Calculated properties

Ca2La3Ge3 in P6_3/mcm, no. 193 by r2SCAN meta-GGA → root-mean-square Fermi velocity 3.42 10⁵ m/s
HfTiSn in P6_3/mmc, no. 194 by r2SCAN meta-GGA → root-mean-square Fermi velocity 3.11 10⁵ m/s
MnNiAs2 in P-3m1, no. 164 by r2SCAN meta-GGA → root-mean-square Fermi velocity 5.09 10⁵ m/s
orthorhombic Y3Ge5 by r2SCAN meta-GGA → root-mean-square Fermi velocity 3.89 10⁵ m/s